amorphous InGaZnO4 of low density (5.53 g/cm³), O atom (bonded to 1 In, 1 Ga and 1 Zn; 3.20 Å from the defect) at an O vacancy holding two H (charge +2; as one H on metal and a hydroxyl; the missing O was bonded to 1 In, 1 Ga and 1 Zn; nearest metals Zn at 1.9 Å, In at 2.1 Å, Ga at 2.7 Å, Zn at 3.4 Å and Zn at 3.4 Å) by LAK on r²SCAN geometries (remark: such values missed their lab check; a learned potential made the glass) -> ¹⁷O quadrupole coupling C_Q (eQV_zz/h) 5.31 MHz